First-principles data

Crystal, Symmetry, System, Theory, Remark, Result
amorphous indium-gallium oxide (1:1 In:Ga), -, "In atom (bonded to 6 O; 2.91 Å from the defect) at interstitial H (charge +1; as a hydroxyl; nearest metals Ga at 2.4 Å, Ga at 2.4 Å, In at 2.8 Å, In at 2.9 Å and Ga at 3.0 Å)", HSE06 on r2SCAN geometries, "such values missed their lab check, which had only other elements; a learned potential made the glass; includes a lasting rearrangement of the glass", quadrupole coupling constant C_Q of ¹¹⁵In 39 MHz
cubic calcium fluoride, -, "vanadium interstitial migration, path: the lowest for long-range travel, charge +2", PBEsol, depends on the cell's size; the supercell may bias an open shell's anisotropy; not checked against measurements, "minimum eigenvalue of ΔPij = Pij(saddle) − ⟨Pij(ground state)⟩, averaged over orientations, P being the elastic dipole tensor (positive for expansion) 0.3 eV; ΔP2 (ΔP1 ≤ ΔP2 ≤ ΔP3), principal values of the saddle-point elastic dipole minus the orientation-averaged ground-state dipole, positive = expansive 5.3 eV; largest eigenvalue of ΔPij = Pij(saddle) − ⟨Pij(ground state)⟩ averaged over orientations (positive for lattice expansion) 15.1 eV"
"(111) surface of MgO, hydroxylated with 13.1 bridging OH per nm²", -, "band of the O-H stretch of weakly hydrogen-bonded OH bonded to Hf and three Mg (the higher in wavenumber of 2 such; one mode per cell) at the reacting site after the step O-H* + Hf(NMe2)4 → O-Hf(NMe2)3* + HNMe2, lateral cell size 0.9 nm²", PBEsol, the product may have lower forms, average length of the stretching bonds 0.975 Å
dissociation of adsorbed SiH₂Cl₂ into adsorbed SiHCl₂ and H on CO-precovered Co/Si-terminated CoSi(100) (3.4 CO/nm²), -, simulation cell of 1.17 nm² in the surface plane, harmonic transition-state theory on optB88-vdW//rev-vdW-DF2, the same calculation in rev-vdW-DF2 missed its lab check on clean surfaces' barriers, "log10(k1/s⁻¹), forward step, T = 200 °C 10.2; log10(k1/s⁻¹), forward step, T = 300 °C 10.7; log10(k1/s⁻¹), forward step, T = 400 °C 11.1; log10 of the backward rate constant in site⁻¹ s⁻¹ at 300 °C and unit coverages 12.3; log10 of the reactive sticking coefficient at 300 °C, neglecting site blocking by the layer 0.0"
amorphous In-Ga-Zn oxide (In:Ga:Zn = 2:3:1), -, "O atom (bonded to 2 In and 1 Ga; to 3 In and 1 Ga without the defect; 2.73 Å from the defect) at an O vacancy (charge 0; the missing O was bonded to 1 In and 2 Ga; nearest metals In at 1.3 Å, Ga at 1.8 Å, Ga at 2.4 Å, In at 3.3 Å and Zn at 3.5 Å)", r2SCAN, such values missed their lab check; a learned potential made the glass, ¹⁷O quadrupole coupling constant (C_Q) 4.60 MHz; ηQ 0.55
AlAs (F-43m) at a substitutional C doping level of 6.8×10²⁰ cm⁻³ (Al-site dopant fraction x = 3.12%), -, "without spin-orbit coupling, periodic arrangement of neutral dopant atoms, undoped bulk r2SCAN cell dimensions", TASK on r2SCAN geometries, not checked against measurements; a negative gap means that bands overlap, computed lowest unoccupied minus highest occupied band energy in the doped supercell over the k-point set -0.026 eV
reaction Ni(Me-amd)2* → Ni(CH3NC(CH3)NCH2)(Me-amd)* + H* on Ni/Si-terminated NiSi(111) precovered with 2.6 H per nm², -, "1.54 nm² cell, Me-amd: N,N'-dimethylacetamidinate", r2SCAN+rVV10//rev-vdW-DF2, the same calculation in rev-vdW-DF2 missed its lab check on clean surfaces' barriers, "transition-state energy relative to the adsorbed reactant 0.98 eV; apparent activation barrier, referenced to the gas-phase reactant -3.97 eV; transition-state energy relative to that on the clean surface, both referenced to the gas phase -0.11 eV"
Si-terminated hexagonal MoSi₂(101̄1) slab with S in a subsurface interstitial position, -, "1.4 S atoms/nm², lowest-energy site 2.15–4.3 Å below the surface", rev-vdW-DF2, "this method missed its lab check on pure metals; metastable, as a structure with a displaced host atom lies over 1 eV lower", "E_abs (S reference: H₂S(g) − H₂(g), exothermic if < 0) 5.48 eV; energy referenced to sulfur adsorbed on the surface 7.10 eV"
ZB gallium arsenide, -, "pair made of substitutional Se on the As site and the As vacancy, total magnetic moment 1 μB for q = -1 and 0 μB for q = -2, metastable configuration at q = -1", HSE06, one charge is never the lowest (negative U); the same atoms are lower as another defect; it has rearranged away from the named sites; such values missed their lab check, "reorganisation energy λ for q = -1, starting at the q = -2 equilibrium geometry 0.13 eV; mean number of phonons emitted (Huang–Rhys factor) on relaxing in charge state -1 from the charge -2 geometry 9.7; effective phonon energy ħΩ in charge state -1, along the -1/-2 configuration coordinate 12 meV; reorganisation energy λ for q = -2, starting at the q = -1 equilibrium geometry 0.20 eV; mean number of phonons emitted (Huang–Rhys factor) on relaxing in charge state -2 from the charge -1 geometry 13; effective phonon energy ħΩ in charge state -2, along the -1/-2 configuration coordinate 15 meV"
gas-phase ligand exchange Rh(hfac)(CO)2 + Zn(C2H5)2 → Rh(C2H5)(CO)2 + Zn(C2H5)(hfac), -, hfac: hexafluoroacetylacetonate, ωB97X-D3(BJ), -, distance between the Rh and O atoms of the reacting bond in the first reactant 2.05 Å; Mayer bond order (MBO) of the reactive Rh–O bond in the first reactant 0.74; Hirshfeld charge q_Rh in reactant 1 0.25 e; length of the zinc–carbon bond that reacts in the second reactant 1.96 Å; Mayer bond order of the reacting Zn-C bond in the second reactant 0.97; Hirshfeld atomic charge q(Zn) in the second reactant 0.48 e
H-covered Ge(110), -, "reaction Si2Cl6(g) + H* → SiCl3* + SiHCl3(g) (exchange with a surface group; the two bonds swap partners) at a surface Ge atom, 1.36 nm² cell", RPBE//r2SCAN+rVV10, not checked against measurements, "barrier height referenced to the adsorbed state 3.04 eV; apparent activation energy (TS relative to the separated reactants) 3.25 eV; reverse barrier from the adsorbed products 2.98 eV; energetic span δE, max(Ej − Ei) with state j after state i, desorption included 3.25 eV"
reaction 1/3 [CuCl]3(g) + 1/6 (CH3)3CNH2(g) → Cu(s) + 1/6 CH3CCH(g) + 1/6 HCN(g) + HCl(g), -, -, rev-vdW-DF2, "this method missed its lab check, putting depositions too far uphill", reaction energy without zero-point or thermal corrections 0.67 eV; Gibbs free energy of reaction at 200 °C and 1 bar partial pressure of each gas 0.03 eV; Gibbs free energy of reaction at 300 °C and 1 bar partial pressure of each gas -0.08 eV; Gibbs free energy of reaction at 400 °C and 1 bar partial pressure of each gas -0.19 eV
tantalum hemicarbide, P3̄m1, "vacancy-assisted Pt migration, Ta sublattice, paired with V_Ta, rich limits at the elemental references or the onset of spontaneous vacancy formation, other compounds not considered", optB86b-vdW on r2SCAN geometries, the same calculation in r2SCAN missed its lab check; diffusion in real samples may be far faster, activation energy for diffusion including vacancy formation in the tantalum-rich limit 7.27 eV; activation energy for diffusion including vacancy formation in the carbon-rich limit 6.27 eV
wurtzite gallium nitride, -, "pair made of substitutional Al on the Ga site and substitutional Li on the Ga site, total magnetization (μB): 2 for q = 0, 1 for q = -1", HISS, such values missed their lab check, emission bandwidth at 0 K for electron capture by a center of charge 0 0.48 eV
amorphous indium-gallium oxide (2:1 In:Ga), -, "In atom (with a share of the trapped electrons; neighbours O at 2.18, 2.18, 2.18 and 2.21 Å; nearest metal In at 2.82 Å; 1.88 Å from the defect) at an O vacancy with one H 2.6 Å away (charge -1; as H on metal; the missing O was bonded to 2 In and 1 Ga; the metals nearest to the vacant site are In at 1.4 Å, In at 1.9 Å, Ga at 2.2 Å, In at 3.4 Å and In at 3.4 Å)", r2SCAN ΔSCF, "not checked against measurements; a learned potential made the glass; metals trap two of the electrons, and in HSE06 such forms are almost never as stable as charge +1; without the cell's charged background, about 0.2 eV higher per unit of positive charge", "In 3d chemical shift in binding energy, referenced to the average of all In sites in the defect-free film -0.23 eV"
WC, P-6m2, "Sb on C's site, rich limits set by the pure elements or spontaneous vacancies, ignoring other compounds", RPBE on r2SCAN geometries, not checked against measurements, "solution energy of Sb under W-rich conditions, relative to bulk Sb 8.24 eV; solution energy of Sb under C-rich conditions, relative to bulk Sb 8.65 eV"
the gas-phase dissociative ionization e⁻ + P(NH2)(NHtBu)2 → P(NHtBu)2⁺ + NH2 + 2 e⁻, -, -, PBE0-D3(BJ)//ωB97X-D3(BJ), not checked against measurements, thermochemical threshold Eth(0 K) 8.51 eV
V_O near the orthorhombic Hf₀.₅Zr₀.₅O₂(100)/amorphous Al₂O₃ interface, -, "0.7 Å into the amorphous Al2O3 from interface 1, at a site bonded to 2 Al + 1 Hf, Fermi level at the VBM of orthorhombic Hf0.5Zr0.5O2, against O2 molecules", HISS, one site in one model; not checked against measurements, defect formation energy in charge state +1 1.44 eV; defect formation energy in charge state 0 6.96 eV
O dangling bond (backed by two Al) near the interface of amorphous Al₂O₃ on monolayer MoS₂, -, "1.6 Å into the amorphous Al2O3 from interface 1, total charge 0, reaction: O-H + H′2 → O-H′ + HH′", RPBE + transition-state theory with a kT/h prefactor, "one path at one site in one model; an end point may not be fully relaxed; more than one step, with one saddle converged; not checked against measurements", log10(k_rev/s⁻¹) with zero-point energy correction at 125 °C -4.2; log10(k_rev/s⁻¹) with zero-point energy correction at 400 °C 3.0
a-InGaZnO (In:Ga:Zn = 1:3:6), -, "Zn atom (bonded to 4 O; 2.86 Å from the defect) at an O vacancy (charge 0; the missing O was bonded to 1 Ga and 2 Zn; nearest metals Zn at 1.3 Å, Ga at 1.6 Å, Ga at 2.8 Å, Zn at 2.9 Å and Zn at 3.4 Å)", r2SCAN, not checked against measurements; a learned potential made the glass; with the core hole its sign may differ, initial-state Zn 1s core-level shift (CLS) from the mean Zn binding energy in the defect-free film 0.24 eV; initial-state chemical shift of the Zn 1s XPS binding energy from the same atom's defect-free value 0.30 eV
I/InP(110) with 10.9 I atoms nm⁻² adsorbed on the originally clean surface, -, lateral cell area of 1.47 nm², r2SCAN+rVV10, "a rebuilt layer, which a real surface needn't reach", "N_broken (back bonds, per cell) 16"
"germanium-doped γ-InSe, R3m, with Ge substituting for 2% of the In atoms (3.4×10²⁰ /cm³)", -, "bulk layered crystal, periodic neutral dopants, site beside 3 Se and 1 In (upper half of its layer, along z), undoped r2SCAN+rVV10 lattice, site symmetry 3m, no SOC", TASK on r2SCAN+rVV10 geometries, "not checked against measurements; another form is close in energy, and other methods may prefer it; one dopant per cell can't show mixed charge states", ratio of free-carrier concentration in the host bands to dopant concentration 0.00
pre-reaction complex of the gas-phase protolysis SnClF + HF → SnF₂ + HCl, -, singlet spin state, PW6B95-D3(BJ)//ωB97X-D3(BJ), not checked against measurements, ΔH(298 K) relative to separated reactants -34.0 kJ mol⁻¹
InGaZnO₄ in non-crystalline form, -, "reaction In-O + HCl → In-Cl + H-O of one molecule with one In-O bond, d(In–O) = 2.09 Å, site selected for a low-lying TS and product, In attacked (5 O neighbours), O leaving (1 Zn + 2 In, at 93° and 132° to the bond)", r2SCAN on r2SCAN+rVV10 geometries, the same calculation in r2SCAN+rVV10 missed its lab check on reaction energies; a learned potential made the glass; other bonds change too; the search is unsure in glasses with a metal; the molecule falls apart with no barrier; includes a lasting rearrangement of the glass, overall reaction energy from the free gas molecule and guest-free glass to the product (negative if downhill) -0.24 eV
gaseous Mo(NMe2)2, -, name: bis(dimethylamido)molybdenum, binary-encounter-Bethe (BEB) theory on G0W0 levels//ωB97X-D3(BJ), not checked against measurements, Maxwellian EII rate coefficient at kT_e = 2 eV 1.8e-15 m³/s; Maxwellian EII rate coefficient at kT_e = 3 eV 9.9e-15 m³/s; Maxwellian EII rate coefficient at kT_e = 5 eV 4.7e-14 m³/s; Maxwellian EII rate coefficient at kT_e = 10 eV 2e-13 m³/s
cubic boron nitride, -, "substitutional Mn on the B site, spin-1/2 center with net charge +1 and nearly D2d geometry", r2SCAN on HSE06 geometries, -, integrated spin density summed over all B sites 0.08 electrons; integrated spin density summed over all Mn sites 0.98 electrons; integrated spin density summed over all N sites -0.05 electrons
β-Si3N4(0001) with 6.0 NH2 and 6.0 NH per nm², -, "band of the N-H stretch of weakly hydrogen-bonded NH bonded to two Si (2 modes per cell) at the reacting site before the step Ru(dmbd)(CO)3 → Ru(dmbd)(CO)2* + CO (dmbd = 2,3-dimethylbutadiene), 1.5 nm² cell", PBEsol, such values missed their lab check in r2SCAN+rVV10, ω_harm (intensity-weighted mean) 3161 cm-1
abstraction reaction AlH(CH₃)₂ + O → AlH(CH₂)(CH₃) + OH in the gas phase, -, -, r2SCAN-D4//ωB97X-D3(BJ), the same calculation in ωB97M-V missed its lab check on activation energies; the saddle lies below the separated products, enthalpic barrier at 298 K from infinitely separated reactants along the triplet reaction path -152.7 kJ mol⁻¹
normal spinel magnesium aluminate, -, interstitial P atom, r2SCAN with HSE06 band edges, a lower state may be missing; the host's gap may be too narrow, acceptor level (0/1-) above Ev 5.21 eV; acceptor level (0/1-) below Ec 1.97 eV
clean hexagonal 4H-SiC(112̄0), -, "surface Si atom (bonded to 3 C, and to Cl of the adsorbate; 0.1 Å below the adsorbate-free surface's top heavy atom; one of 2 alike) beside reacted SiH2Cl2 (split into ClH2Si (on C and Si) and Cl (on Si)), surface coverage 0.93 nm⁻²", HSE06 ΔSCF on r2SCAN+rVV10 geometries, "its lab check passed, but had no case like this; other products may be lower", "EB(Si 2p3/2) (adsorbate-free surface E_vac = 0, calibrated to one experimental line) 105.97 eV; Si 2p3/2 CLS relative to the substrate component 0.41 eV"
"bare tetragonal W2N(001), of the β-Mo2N type", -, "etch step HF(g) → F (on 1 W) + H (on 1 N) (HF splitting its H-F bond, starting over W and N), lateral cell area of 1.46 nm²", transition-state theory on r2SCAN+rVV10, "not checked against measurements; its electronic state is in doubt; the surface is metastable, as it has a lower form", log10(k/s⁻¹) from the adsorbed state at 25 °C 10.1; log10(k/s⁻¹) from the adsorbed state at 250 °C 11.1; log10(k/s⁻¹) from the adsorbed state at 600 °C 11.6
product complex of the gas-phase abstraction Ir(acac)(CO)2 + O → Ir(CH3C(O)CHC(CH2)O)(CO)2 + OH, -, triplet; acac: acetylacetonate, r2SCAN-D4//ωB97X-D3(BJ), not checked against measurements, ΔH(298 K) relative to separated reactants -182.8 kJ mol⁻¹